formula & space group & case & functional & remark & result \\
\hline
Ga4NPAs2 & Pmm2 & Sb substituting for P, 1 in 4 & DFT (r2SCAN) & - & substitution energy 0.89 eV \\
Nb3Fe7CoAl & P3m1 & neutral Co-on-Fe antisite (next to 6 Fe), 36-atom cell, from the pure elements & DFT (r2SCAN) & not the ground state & defect formation enthalpy ΔH_f -0.12 eV \\
TaW3S4Se4 & Cm & - & rVV10 & - & mean density of states in a window of roughly ±0.4 eV centred on E_F 0.300 states/eV per atom \\
rhombohedral PdGaO₂(10-10) slab & R-3m & 8.4 Å film & hybrid DFT (HSE06) & - & mean density of states in a window of roughly ±0.2 eV centred on E_F 0.167 states/eV per atom \\
orthorhombic VMoC & Pca2₁ & P_C, 1 in 8 & DFT-PBEsol & - & mean density of states in a window of roughly ±0.4 eV centred on E_F 0.614 states/eV per atom \\
monoclinic CsAuSe₃(100) slab & C2/c & 9.1 Å film & DFT-PBEsol & - & surface formation energy 0.21 J/m2 \\
L12 TiAl₃ & Pm-3m & - & vdW-DF & - & mean density of states in a window of roughly ±0.4 eV centred on E_F 0.557 states/eV per atom \\
monoclinic Ga₄Al₂In₂TeSe₃S₄ & Cm & - & GW (G₀W₀@PBEsol) & - & theoretical band gap 1.58 eV \\
CaZrO3 & Cmcm & (010) surface, 10.3 Å film & TASK & - & ionization potential 2.83 eV \\
LiH3NI & P21 & neutral Ar interstitial, 48-atom cell, from the pure elements & r2SCAN+rVV10 & - & defect formation enthalpy ΔH_f 0.81 eV \\
InAu2SnBi & C2/m & - & hybrid DFT (HSE06) & - & theoretical band gap 0.00 eV \\
SrCo₂Ga₂ & - & (100) film, about 10 Å thick, with Al for the outermost Ga & DFT-PBEsol & - & net magnetic moment μ 0.12 Bohr magnetons per atom \\
Ti2NbGe2 & P4/mbm & (100) surface, 6.8 Å film & DFT (LDA) & - & workfunction 4.32 eV \\
orthorhombic Nb₅Si₃ & Fmmm & vanadium substitutional on niobium (4-fold site), 1 in 20 & DFT (r2SCAN) & - & substitution energy 0.04 eV \\
tetragonal SrCaTe₄ & P4/nbm & - & sX-LDA & - & theoretical E_g^dir 1.406 eV \\
orthorhombic Ga₃Al₂P₄Sb(010) slab & Imm2 & 5.9 Å film & hybrid DFT (HSE06) & doubtful: it includes the strain energy of another functional's geometry & surface formation energy 0.85 J/m2 \\